DFT results

Compound & Space group & Method & Volume [Å³ per atom] \\
\hline
MgY₂SiO₆ & R-3 & PBEsol & 10.2 \\
SrGeS2 & R-3m & r2SCAN & 23.9 \\
Cs₂NaIrF₆ & Fm-3m & PET-MAD-S 1.6 (machine-learned potential) & 16.7 \\
TiFe₂Pb & Fm-3m & r2SCAN & 14.1 \\
SrAu₂As₂ & I4/mmm & OFR2 & 21.7 \\
InGa3Al2N6 & P3m1 & PET-OMat-S (machine-learned potential) & 12.0 \\
AgSbSn & I4mm & PBEsol & 23.0 \\
CdHfN2 & I-42d & MS-B86bl & 15.7 \\